Si(100)-(2×1) slab fully F-capped at the dimers, one F per dimer atom, etch step (*Si)2(*SiF)GeF + HF(g) → (*Si)(*SiF)GeF2 + *SiH (HF breaking the Ge-Si back bond; Ge in place of the reacting Si atom), 1.18 nm² surface cell by ωB97M-V//r2SCAN+rVV10 (remark: not checked against measurements) -> adsorption energy before reaction (negative if bound) -0.56 eV, energy of the product relative to the separated reactants 0.04 eV